Computed values

r²SCAN predicts that an O atom (bonded to 3 Ga; 3.18 Å from the defect) at an O vacancy holding one H (charge -1; as H on metal; the missing O was bonded to 2 In and 1 Ga; nearest metals In at 1.9 Å, In at 1.9 Å, Ga at 1.9 Å, In at 3.3 Å and Ga at 3.5 Å) in amorphous In-Ga-O with In:Ga = 1:2 (remark: not checked against measurements; a learned potential made the glass; metals trap two of the electrons, and in HSE06 such forms are almost never as stable as charge +1; without the cell's charged background, about 0.2 eV higher per unit of positive charge; with the core hole its sign may differ) has an initial-state O 1s binding-energy shift (relative to its element's mean in the defect-free film) of 0.01 eV and an initial-state O 1s binding-energy shift (relative to the same atom without the defect) of -0.10 eV.